According to r²SCAN + harmonic transition-state theory, He diffusing interstitially in AlCTi2 in P63/mmc, #194 (along the easiest direction in the (001) plane, He gas at 1 bar, solution kept dilute, compounds not allowed to form) (remark: not checked against measurements) has a log10 permeability in atoms/(m·s) at 100 °C of -23.7, a log10 permeability in atoms/(m·s) at 400 °C of -6.0 and a log10 permeability in atoms/(m·s) at 800 °C of 2.3.
At the r²SCAN + harmonic transition-state theory level, B diffusing interstitially in CMo2 in Pbcn, #60 (∥ [001] (fastest axis), P_B2H6 = P_H2 = 1 bar, dilute behavior assumed, formation of compound phases excluded) (remark: not checked against measurements; one saddle of the network is mostly a move of host atoms, with an assumed prefactor) shows a log10 permeability in atoms/(m·s) at 100 °C of -10.5.
At the RPBE + harmonic transition-state theory on rescaled r²SCAN geometries and vibrations level, Cl migration by the interstitial mechanism in WC in P-6m2 (at rest Cl takes a site of C and pushes that atom out, in the fastest direction, nearly isotropic, under 1 bar of Cl2, as if the solution stayed dilute and no compound formed) (remark: not checked against measurements; the small cell strains the interstitial, raising its energy; the small cell strains the saddle, raising its energy; a lower path may have been missed) shows a log10 permeability in atoms/(m·s) at 100 °C of -162.3, a log10 permeability in atoms/(m·s) at 400 °C of -82.1 and a log10 permeability in atoms/(m·s) at 800 °C of -44.8.
According to PBEsol + harmonic transition-state theory on rescaled r²SCAN geometries and vibrations, Cl migration by the interstitial mechanism in TiAl in P4/mmm (in the fastest direction, along [001], under 1 bar of Cl2, as if the solution stayed dilute and no compound formed) (remark: not checked against measurements; run without spin, though r2SCAN would give the crystal moments) has a log10 permeability in atoms/(m·s) at 100 °C of -26.8, a log10 permeability in atoms/(m·s) at 400 °C of -6.7 and a log10 permeability in atoms/(m·s) at 800 °C of 2.6.
At the r²SCAN + harmonic transition-state theory level, C diffusing interstitially in Re in P63/mmc, #194 (fast-diffusion direction, which lies in the (001) plane, CH4/H2 atmosphere at 1 bar per gas, dilute-limit model excluding compound formation) (remark: this method missed its lab check on diffusivities; beyond the dilute limit, so only a formal value) shows a log10 permeability in atoms/(m·s) at 800 °C of 11.6.
According to PBEsol + harmonic transition-state theory on rescaled r²SCAN geometries and vibrations, He diffusing interstitially in IrSi in Pnma, #62 (along [010] (fastest), He displacing Si from its site, under 1 bar of helium, dilute solution, no compound assumed) (remark: not checked against measurements; the barrier within one plane is at rougher settings; one hop wasn't confirmed by a DFT saddle, so a barrier may be higher) has a log10 permeability in atoms/(m·s) at 100 °C of -42.6, a log10 permeability in atoms/(m·s) at 400 °C of -16.5 and a log10 permeability in atoms/(m·s) at 800 °C of -4.3.
At the PBEsol + harmonic transition-state theory on rescaled r²SCAN geometries and vibrations level, F diffusing interstitially in CTa2 in P-3m1, #164 ((001) in-plane, fastest direction overall, F2 gas at 1 bar, extrapolated from infinite dilution assuming no compound forms) (remark: not checked against measurements; one saddle of the network is mostly a move of host atoms, with an assumed prefactor; beyond the dilute limit, so only a formal value) shows a log10 permeability in atoms/(m·s) at 100 °C of 5.8, a log10 permeability in atoms/(m·s) at 400 °C of 11.1 and a log10 permeability in atoms/(m·s) at 800 °C of 13.6.
At the r²SCAN+rVV10 + harmonic transition-state theory on rescaled r²SCAN geometries and vibrations level, B diffusing interstitially in Si2Ta in P6222, #180 (fast-diffusion direction, which lies in the (001) plane, B2H6/H2 atmosphere at 1 bar per gas, dilute-limit model excluding compound formation) (remark: not checked against measurements) shows a log10 permeability in atoms/(m·s) at 100 °C of -19.3, a log10 permeability in atoms/(m·s) at 400 °C of 1.7 and a log10 permeability in atoms/(m·s) at 800 °C of 11.5.
At the RPBE + harmonic transition-state theory on rescaled r²SCAN geometries and vibrations level, Ar diffusing interstitially in AlOs in Pm-3m, #221 (p(Ar) = 1 bar, dilute-solution approximation, compound formation neglected) (remark: not checked against measurements; the small cell strains the interstitial, raising its energy; the small cell strains the saddle, raising its energy) shows a log10 permeability in atoms/(m·s) at 100 °C of -159.1, a log10 permeability in atoms/(m·s) at 400 °C of -81.3 and a log10 permeability in atoms/(m·s) at 800 °C of -45.2.
At the r²SCAN+rVV10 + harmonic transition-state theory on rescaled r²SCAN geometries and vibrations level, B diffusing interstitially in NbSi2 in P6222, #180 (fast-diffusion direction, which lies in the (001) plane, B2H6/H2 atmosphere at 1 bar per gas, dilute-limit model excluding compound formation) (remark: not checked against measurements; beyond the dilute limit, so only a formal value) shows a log10 permeability in atoms/(m·s) at 400 °C of 5.2 and a log10 permeability in atoms/(m·s) at 800 °C of 13.7.
According to r²SCAN + harmonic transition-state theory, H diffusing interstitially in N5Ta4 in I4/m, #87 (tunneling neglected, fastest direction, almost isotropic, at 1 bar H2, assuming a dilute solution and no compound formation) (remark: not checked against measurements) has a log10 permeability in atoms/(m·s) at 100 °C of -24.6, a log10 permeability in atoms/(m·s) at 400 °C of -4.9 and a log10 permeability in atoms/(m·s) at 800 °C of 4.2.
At the RPBE + harmonic transition-state theory on rescaled r²SCAN geometries and vibrations level, O diffusing interstitially in NNb in P-6m2, #187 (∥ [001] (fastest axis), P_H2O = P_H2 = 1 bar, dilute behavior assumed, formation of compound phases excluded) (remark: not checked against measurements; a lower path may have been missed) shows a log10 permeability in atoms/(m·s) at 100 °C of -59.4, a log10 permeability in atoms/(m·s) at 400 °C of -23.9 and a log10 permeability in atoms/(m·s) at 800 °C of -7.3.
At the r²SCAN + harmonic transition-state theory level, F migration by the interstitial mechanism in Nb4N3 in I4/mmm (at rest F takes a site of N and pushes that atom out, in the fastest direction, nearly isotropic, under 1 bar each of HF and H2, as if the solution stayed dilute and no compound formed) (remark: not checked against measurements; the lowest interstitial has a host atom off its site, which may take a high barrier to reach) shows a log10 permeability in atoms/(m·s) at 100 °C of -46.1, a log10 permeability in atoms/(m·s) at 400 °C of -17.3 and a log10 permeability in atoms/(m·s) at 800 °C of -3.8.
According to PBEsol + harmonic transition-state theory on rescaled r²SCAN geometries and vibrations, O diffusing interstitially in N2TaTi in I41/amd, #141 (oxygen substitutes for and ejects a lattice nitrogen atom during migration, along [001], where diffusion is fastest, exposed to H2O and H2 at 1 bar each, hypothetical dilute solid solution with no compound formed) (remark: not checked against measurements; the real crystal is probably full of vacancies, unlike this ideal one; one saddle of the network is mostly a move of host atoms, with an assumed prefactor) has a log10 permeability in atoms/(m·s) at 100 °C of -53.3, a log10 permeability in atoms/(m·s) at 400 °C of -20.5 and a log10 permeability in atoms/(m·s) at 800 °C of -5.3.
At the r²SCAN+rVV10 + harmonic transition-state theory on rescaled r²SCAN geometries and vibrations level, C migration by the interstitial mechanism in Mo3Al in Pm-3n (under 1 bar each of CH4 and H2, as if the solution stayed dilute and no compound formed) (remark: not checked against measurements) shows a log10 permeability in atoms/(m·s) at 100 °C of -27.0, a log10 permeability in atoms/(m·s) at 400 °C of -2.5 and a log10 permeability in atoms/(m·s) at 800 °C of 9.1.
According to PBEsol + harmonic transition-state theory on rescaled RPBE geometries and vibrations, Cl migration by the interstitial mechanism in Fe in Im-3m (ferromagnetic, under 1 bar each of HCl and H2, as if the solution stayed dilute and no compound formed) (remark: not checked against measurements; the small cell strains the interstitial, raising its energy; the small cell strains the saddle, raising its energy) has a log10 permeability in atoms/(m·s) at 100 °C of -58.9, a log10 permeability in atoms/(m·s) at 400 °C of -25.0 and a log10 permeability in atoms/(m·s) at 800 °C of -9.2.
At the PBEsol + harmonic transition-state theory on rescaled r²SCAN geometries and vibrations level, I diffusing interstitially in CoSi in P213, #198 (I_Si at rest (Si ejected), p(HI) = p(H2) = 1 bar, infinite dilution, compound formation suppressed) (remark: not checked against measurements; the small cell strains the interstitial, raising its energy; the small cell strains the saddle, raising its energy; one saddle of the network is mostly a move of host atoms, with an assumed prefactor) shows a log10 permeability in atoms/(m·s) at 100 °C of -171.8, a log10 permeability in atoms/(m·s) at 400 °C of -88.3 and a log10 permeability in atoms/(m·s) at 800 °C of -49.5.
At the PBEsol + harmonic transition-state theory on rescaled r²SCAN geometries and vibrations level, S diffusing interstitially in RhSi in Pnma, #62 (sulfur substitutes for and ejects a lattice silicon atom during migration, along [010], where diffusion is fastest, exposed to H2S and H2 at 1 bar each, hypothetical dilute solid solution with no compound formed) (remark: not checked against measurements) shows a log10 permeability in atoms/(m·s) at 100 °C of -47.5, a log10 permeability in atoms/(m·s) at 400 °C of -17.5 and a log10 permeability in atoms/(m·s) at 800 °C of -3.5.
At the PBEsol + harmonic transition-state theory on rescaled r²SCAN geometries and vibrations level, N diffusing interstitially in B2Ti in P6/mmm, #191 (∥ [001] (fastest axis), P_NH3 = P_H2 = 1 bar, dilute behavior assumed, formation of compound phases excluded) (remark: not checked against measurements; one hop wasn't confirmed by a DFT saddle, so a barrier may be higher; reaching this path from the most stable site may cost more) shows a log10 permeability in atoms/(m·s) at 100 °C of -54.6, a log10 permeability in atoms/(m·s) at 400 °C of -19.9 and a log10 permeability in atoms/(m·s) at 800 °C of -3.5.
At the r²SCAN + harmonic transition-state theory level, S migration by the interstitial mechanism in TiC in Fm-3m (at rest S takes a site of C and pushes that atom out, under 1 bar of S2, as if the solution stayed dilute and no compound formed) (remark: not checked against measurements; the lowest interstitial has a host atom off its site, which may take a high barrier to reach; in the undisturbed crystal it would dissolve less, bind to vacancies much more strongly and perhaps move faster; a lower path may have been missed; reaching this path from the most stable site may cost more) shows a log10 permeability in atoms/(m·s) at 100 °C of -92.3, a log10 permeability in atoms/(m·s) at 400 °C of -43.4 and a log10 permeability in atoms/(m·s) at 800 °C of -20.6.
At the RPBE + harmonic transition-state theory on rescaled r²SCAN geometries and vibrations level, S diffusing interstitially in NW in Pm-3m, #221 (ground state S on a N site with the N atom pushed out, 1 bar S2, dilute limit, no compound formation) (remark: not checked against measurements; the lowest interstitial has a host atom off its site, which may take a high barrier to reach; in the undisturbed crystal it would dissolve less, bind to vacancies more strongly and perhaps move faster; one saddle of the network is mostly a move of host atoms, with an assumed prefactor; a lower path may have been missed) shows a log10 permeability in atoms/(m·s) at 100 °C of -75.2, a log10 permeability in atoms/(m·s) at 400 °C of -34.0 and a log10 permeability in atoms/(m·s) at 800 °C of -14.8.
According to r²SCAN+rVV10 + harmonic transition-state theory on rescaled r²SCAN geometries and vibrations, Cl diffusing interstitially in Nb in Im-3m, #229 (p(Cl2) = 1 bar, dilute-solution approximation, compound formation neglected) (remark: not checked against measurements) has a log10 permeability in atoms/(m·s) at 100 °C of -4.6, a log10 permeability in atoms/(m·s) at 400 °C of 5.2 and a log10 permeability in atoms/(m·s) at 800 °C of 9.9.
According to PBEsol + harmonic transition-state theory on rescaled r²SCAN geometries and vibrations, C diffusing interstitially in W in Pm-3n, #223 (CH4 and H2 partial pressures of 1 bar each, dilute-solution approximation, compound formation neglected) (remark: the same calculation in r2SCAN missed its lab check on diffusivities) has a log10 permeability in atoms/(m·s) at 100 °C of -19.4, a log10 permeability in atoms/(m·s) at 400 °C of 1.7 and a log10 permeability in atoms/(m·s) at 800 °C of 11.7.
At the PBEsol + harmonic transition-state theory on rescaled r²SCAN geometries and vibrations level, Ar diffusing interstitially in AlRh in Pm-3m, #221 (p(Ar) = 1 bar, dilute-solution approximation, compound formation neglected) (remark: not checked against measurements; the small cell strains the interstitial, raising its energy; the small cell strains the saddle, raising its energy; a lower path may have been missed) shows a log10 permeability in atoms/(m·s) at 100 °C of -157.7, a log10 permeability in atoms/(m·s) at 400 °C of -80.6 and a log10 permeability in atoms/(m·s) at 800 °C of -44.8.